Calculated properties

## amorphous S-Sb-Te-Ag (33 at.% Sb, 17 at.% Te and 11 at.% Ag, balance S)
r2SCAN meta-GGA results
remark: a learned potential made the glass
static relative permittivity: 25.8

## amorphous silicon lanthanum aluminum oxide (Si₀.₆₅La₀.₂₁Al₀.₁₄O₁.₈₂₅)
r2SCAN+rVV10 results
remark: a learned potential made the glass
density: 3.333 g cm⁻³
E-modulus: 67.9 GPa
average cation coordination number: 4.61
average bond length: 1.920 angstrom
energy of formation ΔE_f: -3.17 eV/atom

## amorphous Se-Ge-In (15 at.% Ge and 7 at.% In, balance Se)
r2SCAN with HSE06's shift results
remark: a learned potential made the glass
optical constant n at 1550 nm: 2.636

## amorphous (Si₀.₈Ge₀.₂)O₂
r2SCAN meta-GGA results
remark: a learned potential made the glass
static relative permittivity: 4.11